First-principles data

the aqueous equilibrium [Al(H2O)6]³⁺ + C10H12N2O8⁴⁻ ⇌ [Al(C10H12N2O8)]⁻ + 6 H2O, ligand, in any protonation state: ethylenediaminetetraacetate by PBE0-D3(BJ)/SMD//B3LYP-D4 with 12 explicit outer waters (remark: the same calculation in ωB97M-V/SMD missed its lab check; the method's mean absolute error on like measurements is 2.2 log units) => log10 of the association constant at 25 °C 36.0
Ag (metallic silver) (#225), isolated 0.73 nm thick (110) slab, 5 monolayers by r²SCAN (remark: not checked against measurements) => energy per atom relative to the bulk crystal at 0 K 0.315 eV/atom, effective surface energy γ<sub>eff</sub> at 0 K (excess energy per nominal area) 1.06 J/m²
cesium–rhenium neutral-atom pair in isolation, vs. E<sub>cm</sub>, classical scattering on the repulsive part of V(r), lowest state found by scalar-relativistic LDA (remark: not checked against measurements) => σ<sub>MT</sub>(E = 100 eV) 5.76 Å², σ<sub>MT</sub>(E = 300 eV) 3.78 Å², σ<sub>MT</sub>(E = 1000 eV) 2.18 Å², σ<sub>MT</sub>(E = 3000 eV) 1.23 Å²
N-incorporated SiO<sub>2</sub> on Si(110), N atom (bonded to 1 H at 1.01 Å and 2 Si at 1.69 to 1.71 Å; 0.3 Å into the amorphous SiO2 from the interface) in a stack by r²SCAN ΔSCF on HSE06 geometries (remark: atoms' shifts narrowly missed their lab check; one small model of the interface) => N 1s core-electron binding energy (CEBE) from the Si VBM, anchored to one measured line 397.09 eV
O-O dimer formed by self-trapped holes (peroxide, defect charge +2) in a-InGaZnO<sub>4</sub> prepared at a cooling rate of 270 K/ps, on atoms within a few Å of an O site at the top of the valence band, originally bonded to Zn at 1.95 Å, In at 2.10 Å, Ga at 2.12 Å, Ga at 2.13 Å by HSE06 (remark: a learned potential made the glass; not checked against measurements, and a related check on crystals missed; one site in one model; includes a lasting rearrangement of the glass) => E<sub>c</sub> − ε(2+/0) 1.68 eV, ε(2+/0) − E<sub>v</sub> 0.78 eV
gas-phase reaction HfI4 + HOSiH2OSiH2OH → Hf(OSiH2OSiH2OH)I3 + HI, path: proton relay through the neighboring OH; second reactant: a molecular model of a pair of neighbouring silanols; surface modeled: silica by transition-state theory with Eckart tunneling on PW6B95-D3(BJ)//ωB97X-D3(BJ) (remark: not checked against measurements; the direct proton transfer may be lower; overstated, as the saddle lies below the reactants) => log10 k<sub>HPL</sub> at 100 °C (k in cm³/molecule/s) -13.6, log10 k<sub>HPL</sub> at 200 °C (k in cm³/molecule/s) -14.2, log10 k<sub>HPL</sub> at 300 °C (k in cm³/molecule/s) -14.6, log10 k<sub>HPL</sub> at 400 °C (k in cm³/molecule/s) -14.8
reaction of water with GeF<sub>3</sub>-OSiH<sub>3</sub> (SiGe oxide cluster model) that breaks the Ge–O bond in aqueous solution, microsolvated by 3 additional waters, in pure water, associative channel, not the lowest located by ωB97M-V/C-PCM//B3LYP-D4 (remark: this method missed its lab check; rough, as a constrained structure stands in for a saddle) => activation free energy at 25 °C (largest rise from the reactants or any earlier minimum) 53.5 kJ/mol
amorphous 2:2:1 indium-gallium-zinc oxide, In atom (bonded to 5 O at 2.01 to 2.31 Å), no defects, quench #4 by r²SCAN with semicore states (remark: such values missed their lab check, which had only other elements; a learned potential made the glass) => ¹¹⁵In quadrupolar coupling constant C_Q -377 MHz